Calculated properties

| crystal | system | functional | remark | energy relative to the start at s = 2.27 Å [meV per 5-atom cell] |
|---|---|---|---|---|
| α-In2Se3-type Ga2SSe2 monolayer ordered Se-Ga-S-Ga-Se upward | concerted switching at fixed lattice vectors, initial configuration with the CN = 4 metal below and the CN = 6 metal above, s the path length through all atomic coordinates | r2SCAN+rVV10 | not checked against measurements | 20.7 |